{"formula": "GdZrAs", "sg": "I4/mmm", "xc": "r²SCAN", "volume [Å³/atom]": 22.6}
{"formula": "SrBC2Br", "sg": "P2_1", "xc": "r²SCAN", "density [g/cm³]": 4.03, "energy above competing phases [meV/atom]": -37, "cohesive energy [eV/atom]": 5.86}